Calculated properties

1. Hf6GaSb2 (P-62m), (10-10) surface, 19.4 Å film: DFT-r2SCAN E_surf 1.73 J/m2